B1 AlN, +0.75% uniaxial strain parallel to [001]
functional: TASK
hole mass (harmonic mean over directions): 0.651 m_e

Ru2Ir9Co (#123), ε_biax = +2.4% in the (001) plane, all other strains zero
functional: MS1
density of states within about 0.4 eV of the Fermi level: 0.930 states/eV per atom
spin polarisation near the Fermi level: 6.15 %

Y3Au2Cd3 (#189)
functional: PET-OMat-S (machine-learned potential)
remark: without LO-TO splitting
top optical phonon: 162 cm-1

AgZn2InSe4 (Pm)
functional: GGA-PBEsol
lowest optical phonon at the zone centre (negative if imaginary): 18.92 cm⁻¹

Pb3SSe2 (P-3m1), +1.5% biaxial strain in the (0001) plane
functional: GGA-PBEsol
energy relative to the unstrained cell: 2.746 meV/atom
mean in-plane stress, positive in tension: 1.113 GPa

GaBiS2 (C2/c)
functional: MACE-MPA-0 (machine-learned potential)
energy of formation: -0.43 eV/atom

IrGa2O6 (#58)
functional: r2SCAN meta-GGA
lattice constant a: 4.501 Å
lattice constant b: 5.165 Å
lattice constant c: 8.357 Å
density: 7.311 g/cm³
mean distance to the nearest neighbour: 1.933 Å

C2As2F12N2Te4 (P21/c), at 0.5 GPa
functional: HSE06+D3
lattice constant a: 6.650 Å
lattice constant b: 10.38 Å
lattice constant c: 12.96 Å
density: 3.833 g/cm³
mean distance to the nearest neighbour: 1.799 Å
shortest distance from N to its first shell of neighbours: 1.153 Å

NiGaSe2 (#115)
functional: GGA-PBEsol
lowest optical phonon at the zone centre (negative if imaginary): 75.66 cm⁻¹

Hf4IrZn3 (Pmmm)
functional: GGA-PBEsol
energy of formation: -0.39 eV/atom

In3HfRh8 (#156), lattice fixed to that of Cd3HfRh8
functional: r2SCAN+SOC
calculated band gap: 0.00 eV

Na2AgTlF6 (#146), (11-20) in-plane biaxial strain of -1%
functional: r2SCAN meta-GGA
mean electron mass: 0.61 m_e